Computed values

Within perturbation theory (r2SCAN), AlGa₁₈InN₂₀ (Pmm2, no. 25) (temperature: 300, bands: hse06, carriers: holes, doping: 19) is found to have an ion-clamped dielectric constant passed to AMSET of 5.5.

Within perturbation theory (r2SCAN), Bi₂SnCo₃Zr₃Li (P3m1, no. 156) (temperature: 900, bands: hse06, carriers: holes, doping: 19) is found to have an ion-clamped dielectric constant passed to AMSET of 19.1.

Within perturbation theory (r2SCAN), GaSbO₄ (I4₁md, no. 109) (temperature: 300, bands: hse06, carriers: electrons, doping: 19) is found to have an ion-clamped dielectric constant passed to AMSET of 4.1.

CdAg₂GeS₄ (P4̄2m, no. 111) (temperature: 900, bands: hse06, carriers: holes, doping: 19) was studied in perturbation theory (r2SCAN), where its ion-clamped dielectric constant passed to AMSET equals 6.5.

Sn₄GaTlK₂ (Cc, no. 9) (temperature: 600, bands: hse06, carriers: holes, doping: 19) was studied in perturbation theory (r2SCAN), where its ion-clamped dielectric constant passed to AMSET equals 26.7.

Within perturbation theory (r2SCAN), HgS (Pnma, no. 62) (temperature: 900, bands: hse06, carriers: electrons, doping: 19) is found to have an ion-clamped dielectric constant passed to AMSET of 7.0.

Within perturbation theory (r2SCAN), PbCsAs (P6₃mc, no. 186) is found to have an ion-clamped dielectric constant passed to AMSET of 10.1.

Within perturbation theory (r2SCAN), Bi3ScS6 (R-3) is found to have an ion-clamped dielectric constant passed to AMSET of 9.5.

Within perturbation theory (r2SCAN), CuBTe₂ (I4̄2d, no. 122) (temperature: 900, bands: hse06, carriers: electrons, doping: 19) is found to have an ion-clamped dielectric constant passed to AMSET of 11.2.

Within perturbation theory (r2SCAN), Bi₈Sn₂AuRh₉Zr₆Hf₄ (P4̄, no. 81) (temperature: 900, bands: hse06, carriers: electrons, doping: 19) is found to have an ion-clamped dielectric constant passed to AMSET of 18.0.

Zn₁₁SiSb₁₀ (P1, no. 1) (temperature: 600, bands: hse06, carriers: holes, doping: 19) was studied in perturbation theory (r2SCAN), where its ion-clamped dielectric constant passed to AMSET equals 24.9.

Within perturbation theory (r2SCAN), MgCd2Sb6 (I4122) (temperature: 600, bands: hse06, carriers: holes, doping: 19) is found to have an ion-clamped dielectric constant passed to AMSET of 16.9.